Simulation summary

We ran DD-r2SCANH on a substitutional Rh impurity at the Cu site (Rh_Cu) in β-CuCNS (P63mc) (doped with 5.56% rhodium) and found that its computed highest occupied to lowest unoccupied eigenvalue gap is 2.550 eV, its total magnetic moment per cell is 2 μ_B and its maximum local spin moment is 1.377 μ_B.
When Zr3MoW (Cmcm) is calculated with PBEsol (remark: doubtful: it relaxed to a cell whose proportions differ from the given one's by over 8%), the near-Fermi-level density of states (DOS, window half-width ≈ 0.4 eV) is 1.421 states/eV per atom and the energy relative to the composition-weighted average of Zr3W2 and Zr3Mo2 in their I4/mmm forms is 1.964 meV/atom.